formula; space group; theory; result
Ni2 Sr5 Zn5; C2/m, #12; r2SCAN; "width of hyperbolic range 0.00 eV; mean interband ε2 from 800 to 2500 nm 36"
C₂H₈CdN₄O₈Re₂S₂; P-1, #2; r2SCAN+rVV10; "energy above hull 100 meV/atom; cohesive energy 4.56 eV/atom; density 3.87 g/cm³; formation energy with spin-orbit coupling -0.869 eV/atom"